DFT results

Ba6RhTe2I3 in C2/m was studied in r2SCAN+rVV10, where its distance between the nearest barium and rhodium atoms equals 2.99 Å, its distance between the nearest barium and tellurium atoms equals 3.44 Å and its distance between the nearest barium and iodine atoms equals 3.55 Å.

(H3O)2HfF6 in C2/c was studied in r2SCAN+rVV10, where its distance between the nearest oxygen and hydrogen atoms equals 1.01 Å, its distance between the nearest hydrogen and fluorine atoms equals 1.44 Å and its distance between the nearest hafnium and fluorine atoms equals 2.02 Å.

Cs2(O2)Cl in C2/m was studied in r2SCAN+rVV10, where its O–O nearest-neighbor distance equals 1.33 Å, its distance between the nearest cesium and oxygen atoms equals 3.09 Å and its distance between the nearest cesium and chlorine atoms equals 3.40 Å.

Ta2NbZn in P2_1/m was studied in DFT-r2SCAN, where its distance between the nearest tantalum and zinc atoms equals 2.70 Å, its distance between the nearest niobium and zinc atoms equals 2.78 Å and its Ta–Ta nearest-neighbor distance equals 2.81 Å.

Within DFT-r2SCAN, Y3Ni3Ge in C2/m is found to have a distance between the nearest nickel and germanium atoms of 2.37 Å, a Ni–Ni nearest-neighbor distance of 2.39 Å and a distance between the nearest yttrium and nickel atoms of 2.88 Å.

Cu5PuBr12 in C2/m was studied in r2SCAN+U+rVV10, where its distance between the nearest copper and bromine atoms equals 2.45 Å and its distance between the nearest plutonium and bromine atoms equals 2.75 Å.

Fe3Ni2Rh2 in C2/m was studied in DFT-r2SCAN, where its distance between the nearest iron and rhodium atoms equals 2.52 Å, its Ni–Ni nearest-neighbor distance equals 2.53 Å and its Fe–Fe nearest-neighbor distance equals 2.54 Å.

Bi2CdGeO6 in P21/c was studied in DFT-r2SCAN, where its distance between the nearest germanium and oxygen atoms equals 1.75 Å, its distance between the nearest bismuth and oxygen atoms equals 2.12 Å and its distance between the nearest cadmium and oxygen atoms equals 2.21 Å.

H2ICl2 in C2/c was studied in r2SCAN+rVV10, where its distance between the nearest hydrogen and chlorine atoms equals 1.30 Å and its I–I nearest-neighbor distance equals 2.90 Å.

Within DFT-r2SCAN, LiAgPa2O6 in R3 is found to have a distance between the nearest lithium and oxygen atoms of 2.07 Å, a distance between the nearest protactinium and oxygen atoms of 2.18 Å and a distance between the nearest silver and oxygen atoms of 2.25 Å.

LaNi2Ga3 in Cmcm was studied in DFT-r2SCAN, where its distance between the nearest nickel and gallium atoms equals 2.38 Å and its distance between the nearest lanthanum and gallium atoms equals 3.16 Å.

TcP4 in Pbca was studied in DFT-r2SCAN, where its P–P nearest-neighbor distance equals 2.18 Å and its distance between the nearest technetium and phosphorus atoms equals 2.34 Å.